Calculated properties

With AM05, we obtain for AlKC2O6 in R-3, No. 148 a calculated band gap of 4.69 eV.

Calculations on PbZrO3 in P21/m (at 16 GPa) with DFT-HSE06 yield a calculated smallest direct gap of 3.936 eV.

Calculations on Na3BiS4 in I-42m with r²SCAN+SOC yield a mean electron effective mass of 0.69 electron masses.

With DFT-r2SCAN, we obtain for CuPd2Pt3 in P-3m1, No. 164 a resistivity times mean free path, ρλ (along c) of 8.783 10⁻¹⁶ Ω m².

With DFT-HSE06, we obtain for GaScY2N4 in R3m, No. 160 a calculated band gap of 1.55 eV.

With PET-OMAD-S (machine-learned potential), we obtain for Sn2Ti3Zr3Si in P-62m, No. 189 a formation energy of -0.66 eV per atom.

With DFT-PBEsol, we obtain for Hg4SSeTe2 in R3m, No. 160 (remark: without LO-TO splitting) a highest zone-center phonon frequency of 235 cm⁻¹.

With DFT-PBEsol, we obtain for Rb4OCl2 in I4/mmm, No. 139 an elastic constant C33 of 34.48 GPa, an elastic constant C44 of 5.33 GPa, a Poisson's ratio (Hill average) of 0.293, a longitudinal speed of sound in a polycrystal of 2.965 km/s, a transverse speed of sound in a polycrystal of 1.605 km/s and an elastic Debye temperature of 165.0 K.

With GFN1-xTB (tight binding), we obtain for 3R-molybdenum diselenide (-1.6% uniaxial strain along [0001]) (remark: doubtful: it relaxed to a cell whose proportions differ from the given one's by over 8%) an energy relative to the unstrained cell of 1.115 meV/atom and a uniaxial stress, positive in tension of -1.170 GPa.

Calculations on BaSr3Cl4Br4 in I4mm with PET-OMAD-S (machine-learned potential) yield a formation energy of -2.42 eV per atom.

Calculations on RuW2 in Cmmm, No. 65 with DFT-PBEsol (remark: without LO-TO splitting) yield a highest zone-center phonon frequency of 217 cm⁻¹.

Calculations on Zn2K3CsSe4 in Cm, No. 8 with DFT (LDA) yield a calculated band gap of 2.06 eV.